BaCo2Ge2 (space group I4/mmm), (100) surface, 5.9 Å film / DFT (r2SCAN) / WF 3.29 eV
V2ZnN (space group P63/mmc), (10-10) surface, 7.4 Å film / DFT (r2SCAN) / WF 4.17 eV
Zr5C4 (space group R-3m), (10-11) facet, 11.5 Å slab / DFT-PBEsol / WF 3.33 eV
Zr2Ti2C3 (space group C2/m), (001) facet, 10.5 Å slab / WC / WF 2.68 eV
Zr3RhPd2Al3 (space group P-62m), (10-10) facet, 18.5 Å slab / DFT-PBEsol / WF 3.82 eV
CaRuCoSi2 (space group I-4m2), (100) facet, 6.0 Å slab / MS-B86bl / WF 4.07 eV
Zr5C4N (space group Immm), (001) facet, 16.4 Å slab / hybrid DFT (HSE06) (remark: doubtful) / WF 3.09 eV
IrCo4 (space group I4/m), (101) surface, 8.9 Å film / DFT-PBEsol / WF 4.64 eV
NpPd3 (space group P63/mmc), (0001) surface, 21.3 Å film / DFT (LDA) / WF 4.21 eV
Y3Co (space group Pnma), (001) facet, 6.2 Å slab / hybrid DFT (HSE06) / WF 3.15 eV
Hf3Zr2C2N3 (space group I4mm), (110) facet, 6.8 Å slab / DFT (r2SCAN) / WF 2.58 eV
HfTaSi (space group P4/nmm), (100) facet, 5.7 Å slab / HISS / WF 4.28 eV
Ba3MnN3 (space group P63/m), (0001) facet, 5.4 Å slab / DFT (r2SCAN) / WF 2.31 eV
RhSn4 (space group Ccce), (110) facet, 8.3 Å slab / DFT-PBEsol / WF 4.31 eV
NbV4Pt5 (space group P4/mmm), (110) facet, 7.6 Å slab / DFT-PBEsol / WF 4.81 eV
TaPd3 (space group Pmmn), (001) facet, 4.8 Å slab / r2SCAN+SOC / WF 4.91 eV
TiIrGe (space group Pnma), (001) facet, 14.7 Å slab / mBEEF / WF 4.36 eV
Pt2NiSi4 (space group R-3m), (11-20) facet, 7.5 Å slab / DFT-PBEsol / WF 4.95 eV
Pt2ZnGe2, (11-20) slab, ~9 Å thick, indexed on the ordered crystal's axes, outermost Pt replaced by Pd / DFT-PBEsol / WF 4.54 eV
Co4CuGa5 (space group P4/mmm), (110) facet, 8.0 Å slab / DFT-PBEsol / WF 4.90 eV
HfIrGe (space group Pnma), (100) facet, 6.5 Å slab / HSEsol / WF 3.14 eV
Zr4TiIn3 (space group I4/mmm), (100) facet, 10.8 Å slab / DFT (r2SCAN) / WF 3.85 eV
Zr6CN2 (space group P-31m), (10-10) facet, 14.7 Å slab / DFT (LDA) / WF 3.27 eV
YGe (space group I41/amd), (001) facet, 10.6 Å slab / r2SCAN+rVV10 / WF 2.70 eV
NpSb2 (neptunium diantimonide) (space group Cmce), (110) facet, 4.3 Å slab / PBEsol+SOC / WF 4.02 eV
AgCrTe2 (space group R-3m), (10-10) facet, 4.5 Å slab / WC / WF 4.63 eV
Ti2SnN, (11-20) slab, thickness ≈ 8 Å, indices referred to the ordered cell / vdW-DF-cx / WF 3.33 eV
Nb2Au (space group P4/nmm), (100) surface, 6.7 Å film / HISS+SOC / WF 3.74 eV
Sc6PtCu5 (space group Cmmm), (010) facet, 6.8 Å slab / WC / WF 2.90 eV
W3B (space group Cmcm), (010) surface, 9.2 Å film / DFT-PBEsol / WF 5.09 eV
Sc4Ni5Zn (space group P4/mmm), (110) facet, 8.8 Å slab / hybrid DFT (HSE06) / WF 3.68 eV
Ag2AuIn (space group P3m1), (11-20) facet, 4.5 Å slab / DFT (r2SCAN) / WF 4.45 eV